DFT results

TaPmBr8 in P2/c by r²SCAN+rVV10 -> crystal density 4.87 g cm⁻³, energy relative to the most stable decomposition products 46 meV/atom
Pt5Si2 in I4/m by DFT (r2SCAN) -> crystal density 15.53 g cm⁻³, cohesion energy 6.08 eV per atom, DOS(E_F) 0.284 per eV per atom
NiBa2As2 in Cmcm by DFT (r2SCAN) -> crystal density 5.90 g cm⁻³, energy relative to the most stable decomposition products 131 meV/atom, cohesion energy 3.83 eV per atom, DOS(E_F) 0.37 per eV per atom
ZrFe2Ag2O5 in C2/m by r²SCAN+U -> crystal density 6.07 g cm⁻³, energy relative to the most stable decomposition products 101 meV/atom, DOS(E_F) 0.06 per eV per atom
Ag3BaP in P3m1 by DFT (r2SCAN) -> crystal density 7.00 g cm⁻³, energy relative to the most stable decomposition products 160 meV/atom, cohesion energy 3.18 eV per atom, DOS(E_F) 0.14 per eV per atom
ZnAl2Se4 in P-42c by DFT (r2SCAN) -> crystal density 3.89 g cm⁻³, energy relative to the most stable decomposition products 129 meV/atom, cohesion energy 3.54 eV per atom; vs experiment: ZnAl2Se4 (I-4): density 4.37 g/cm³ (direct experimental density, not x-ray)
Hg2Pt3Se2 in I213 by DFT (r2SCAN) -> crystal density 13.06 g cm⁻³, cohesion energy 3.42 eV per atom, DOS(E_F) 0.594 per eV per atom
Pd2Co3V in C2/m by DFT (r2SCAN) -> crystal density 9.57 g cm⁻³, energy relative to the most stable decomposition products 121 meV/atom, cohesion energy 4.54 eV per atom, DOS(E_F) 0.64 per eV per atom
SnHfMg2O6 in R3 by r²SCAN+U+rVV10 -> crystal density 6.57 g cm⁻³
AuSe3 in P-1 by r²SCAN+rVV10 -> crystal density 7.65 g cm⁻³, energy relative to the most stable decomposition products 41 meV/atom, cohesion energy 2.96 eV per atom, DOS(E_F) 0.18 per eV per atom
chalcopyrite SnZnN2 in I-42d by r²SCAN+rVV10 -> crystal density 6.59 g cm⁻³, cohesion energy 3.83 eV per atom
Ta2MgO5 in C2/m by DFT (r2SCAN) -> crystal density 9.33 g cm⁻³, energy relative to the most stable decomposition products 212 meV/atom, cohesion energy 6.75 eV per atom, DOS(E_F) 0.13 per eV per atom
Fe2O2(OH)2·H2O in P21 by r²SCAN+U+rVV10 -> crystal density 3.75 g cm⁻³, energy relative to the most stable decomposition products 22 meV/atom
SnNaN in P63mc by DFT (r2SCAN) -> crystal density 4.95 g cm⁻³, energy relative to the most stable decomposition products 5 meV/atom, cohesion energy 3.22 eV per atom
PtSr3C2 in R3m by DFT (r2SCAN) -> crystal density 5.34 g cm⁻³, cohesion energy 4.59 eV per atom, DOS(E_F) 0.139 per eV per atom
La2VO5 in P21/c by r²SCAN+U -> crystal density 5.63 g cm⁻³, energy relative to the most stable decomposition products 8 meV/atom
W3Sc2N6 in P63/mcm by DFT (r2SCAN) -> crystal density 10.15 g cm⁻³, cohesion energy 6.83 eV per atom
LaSr2Si in P4/nmm by DFT (r2SCAN) -> crystal density 3.16 g cm⁻³, energy relative to the most stable decomposition products 145 meV/atom, cohesion energy 3.32 eV per atom, DOS(E_F) 0.77 per eV per atom
TiPdO2 in I-4 by r²SCAN+U -> crystal density 6.83 g cm⁻³, energy relative to the most stable decomposition products 411 meV/atom, DOS(E_F) 0.31 per eV per atom
GaNiSbS4 in Pnma by r²SCAN+rVV10 -> crystal density 4.27 g cm⁻³, energy relative to the most stable decomposition products 55 meV/atom, cohesion energy 3.80 eV per atom
SrHf2CoP4 in R3m by r²SCAN+rVV10 -> crystal density 6.83 g cm⁻³, energy relative to the most stable decomposition products 97 meV/atom, cohesion energy 5.42 eV per atom, DOS(E_F) 0.32 per eV per atom
Zr3ScN5 in R3, non-spin-polarized by DFT (r2SCAN) -> crystal density 6.25 g cm⁻³, cohesion energy 6.69 eV per atom
K2Nb3SbO11 in P1 by DFT (r2SCAN) -> crystal density 5.11 g cm⁻³, energy relative to the most stable decomposition products 13 meV/atom, cohesion energy 5.75 eV per atom
Be2Zn3O5 in P21 by DFT (r2SCAN) -> crystal density 5.15 g cm⁻³, energy relative to the most stable decomposition products 33 meV/atom, cohesion energy 4.76 eV per atom
Mg3CuSbF5 in Amm2 by r²SCAN+rVV10 -> crystal density 3.93 g cm⁻³, energy relative to the most stable decomposition products 306 meV/atom, cohesion energy 4.33 eV per atom, DOS(E_F) 0.04 per eV per atom
Sb2SiS6 in P-1 by r²SCAN+rVV10 -> crystal density 3.35 g cm⁻³, energy relative to the most stable decomposition products 46 meV/atom, cohesion energy 3.59 eV per atom
KAlSi in P4/nmm by DFT (r2SCAN) -> crystal density 2.10 g cm⁻³, energy relative to the most stable decomposition products -60 meV/atom, cohesion energy 3.19 eV per atom, DOS(E_F) 0.15 per eV per atom
AuNbSe4 in C2/m by r²SCAN+rVV10 -> crystal density 7.26 g cm⁻³, energy relative to the most stable decomposition products 16 meV/atom, cohesion energy 4.11 eV per atom, DOS(E_F) 0.10 per eV per atom
Ga4O3 in P21/c by DFT (r2SCAN) -> crystal density 5.04 g cm⁻³, energy relative to the most stable decomposition products 24 meV/atom, cohesion energy 4.33 eV per atom, DOS(E_F) 0.03 per eV per atom
TiCrO4 in Cc by r²SCAN+U -> crystal density 4.61 g cm⁻³, energy relative to the most stable decomposition products 61 meV/atom
TiIn2Ge in P21 by DFT (r2SCAN) -> crystal density 6.56 g cm⁻³, cohesion energy 3.64 eV per atom, DOS(E_F) 0.35 per eV per atom
GaNiSc2 in Fm-3m by DFT (r2SCAN) -> crystal density 5.26 g cm⁻³, energy relative to the most stable decomposition products 52 meV/atom, cohesion energy 4.44 eV per atom, DOS(E_F) 0.57 per eV per atom